spin-polarized r2SCAN+rVV10 on geometries relaxed without spin run on a shorted capacitor of tetragonal (P4mm) PbTiO3 (001) between Ru-ended RuAl(001) electrodes, 17 cation planes thick, ending in PbO, CsCl-type RuAl strained to fit the film, abrupt single-domain model (remark: the same calculation in HSE06 missed its lab check; the electrode is strained by up to 8.0%) finished: electron barrier (interface that the polarization points away from) = 0.39 eV, electron barrier (interface that the polarization points toward) = 0.61 eV, hole barrier (interface that the polarization points away from) = 1.67 eV, hole barrier (interface that the polarization points toward) = 1.45 eV
HSE06 band edges on the r2SCAN+rVV10 line-up run on a shorted capacitor of polar (Pca21) Hf0.5Zr0.5O2 (001) between Ti-ended TiN(111) electrodes, 8 cation planes thick, ordered alloy, at -1% biaxial strain, rock-salt TiN strained to fit the film, abrupt single-domain model, polarization counted from cubic fluorite (remark: this method missed its lab check) finished: electron barrier (interface that the polarization points away from) = 1.46 eV, electron barrier (interface that the polarization points toward) = 1.34 eV, hole barrier (interface that the polarization points away from) = 4.35 eV, hole barrier (interface that the polarization points toward) = 4.47 eV